Calculated properties

| Compound | Space group | Theory | Result |
|---|---|---|---|
| GdO6SbTi | P312 | DFT-r2SCAN | modulus of the titanium nuclear quadrupole coupling e²Qq/h 9.64 MHz; highest pure quadrupole resonance frequency of titanium 2.07 MHz; Vzz at the Sb nucleus 2.42 ×10²¹ V/m²; η of the EFG at Sb 0.00; modulus of the antimony nuclear quadrupole coupling e²Qq/h 31.8 MHz; highest pure quadrupole resonance frequency of antimony 9.54 MHz |
| CuInPt2 | P4/mmm | DFT-r2SCAN | modulus of the indium nuclear quadrupole coupling e²Qq/h 66.8 MHz; highest pure quadrupole resonance frequency of indium 11.1 MHz |
| CaInIrO6 | P-31c | DFT-r2SCAN | modulus of the indium nuclear quadrupole coupling e²Qq/h 116 MHz; highest pure quadrupole resonance frequency of indium 19.4 MHz; Vzz at the O nucleus 5.46 ×10²¹ V/m²; η of the EFG at O 0.52; modulus of the oxygen nuclear quadrupole coupling e²Qq/h 3.38 MHz; highest pure quadrupole resonance frequency of oxygen 0.968 MHz |
| CGaNbTa | P63mc | DFT-r2SCAN | modulus of the niobium nuclear quadrupole coupling e²Qq/h 26.5 MHz; highest pure quadrupole resonance frequency of niobium 4.41 MHz; Vzz at the Ga nucleus -13.3 ×10²¹ V/m²; η of the EFG at Ga 0.00; modulus of the gallium nuclear quadrupole coupling e²Qq/h 55.0 MHz; highest pure quadrupole resonance frequency of gallium 27.5 MHz |
| C2Cl3Cs2NO5Ru | P-1 | DFT-r2SCAN | modulus of the nitrogen nuclear quadrupole coupling e²Qq/h 1.35 MHz; highest pure quadrupole resonance frequency of nitrogen 1.06 MHz |
| CrNi2Pt | P4/mmm | DFT-r2SCAN | modulus of the nickel nuclear quadrupole coupling e²Qq/h 8.16 MHz; highest pure quadrupole resonance frequency of nickel 4.41 MHz |
| AsCl3Sr2Yb | P4/mmm | r2SCAN+rVV10 | modulus of the arsenic nuclear quadrupole coupling e²Qq/h 23.6 MHz; highest pure quadrupole resonance frequency of arsenic 11.8 MHz |
| Au5CaGe2 | Immm | DFT-r2SCAN | modulus of the germanium nuclear quadrupole coupling e²Qq/h 37.3 MHz; highest pure quadrupole resonance frequency of germanium 6.18 MHz |
| AlGa2Mn5 | I4/mmm | DFT-r2SCAN | modulus of the aluminum nuclear quadrupole coupling e²Qq/h 2.73 MHz; highest pure quadrupole resonance frequency of aluminum 0.818 MHz |
| BiCsI6V | P312 | r2SCAN+U+rVV10 | modulus of the bismuth nuclear quadrupole coupling e²Qq/h 16.3 MHz; highest pure quadrupole resonance frequency of bismuth 2.71 MHz; Vzz at the V nucleus 0.087 ×10²¹ V/m²; η of the EFG at V 0.00; modulus of the vanadium nuclear quadrupole coupling e²Qq/h 0.109 MHz; highest pure quadrupole resonance frequency of vanadium 0.023 MHz |
| Co2NP2Sr2 | C2/m | DFT-r2SCAN | modulus of the cobalt nuclear quadrupole coupling e²Qq/h 41.8 MHz; highest pure quadrupole resonance frequency of cobalt 8.56 MHz; Vzz at the P nucleus -1.50 ×10²¹ V/m²; η of the EFG at P 0.88; Vzz at the N nucleus 0.80 ×10²¹ V/m²; η of the EFG at N 0.95 |
| Cs3H2I | P-3m1 | r2SCAN+rVV10 | modulus of the iodine nuclear quadrupole coupling e²Qq/h 110 MHz; highest pure quadrupole resonance frequency of iodine 33.0 MHz |
| Ba2TiTaO6 | Immm | r2SCAN+U | modulus of the titanium nuclear quadrupole coupling e²Qq/h 44.3 MHz; highest pure quadrupole resonance frequency of titanium 9.38 MHz; Vzz at the Ta nucleus -3.85 ×10²¹ V/m²; η of the EFG at Ta 0.40; modulus of the tantalum nuclear quadrupole coupling e²Qq/h 295 MHz; highest pure quadrupole resonance frequency of tantalum 62.1 MHz |
| HgC10N2H8Br2 | Cmmm | r2SCAN+rVV10 | modulus of the bromine nuclear quadrupole coupling e²Qq/h 105 MHz; highest pure quadrupole resonance frequency of bromine 53.9 MHz |
| Rb2Na2CdP2 | R-3m | r2SCAN+rVV10 | modulus of the sodium nuclear quadrupole coupling e²Qq/h 4.01 MHz; highest pure quadrupole resonance frequency of sodium 2.01 MHz; Vzz at the Cd nucleus -32.9 ×10²¹ V/m²; η of the EFG at Cd 0.00; Vzz at the P nucleus 3.70 ×10²¹ V/m²; η of the EFG at P 0.00 |
| Ce2N6ReTi | P21/c | DFT-r2SCAN | modulus of the rhenium nuclear quadrupole coupling e²Qq/h 408 MHz; highest pure quadrupole resonance frequency of rhenium 121 MHz |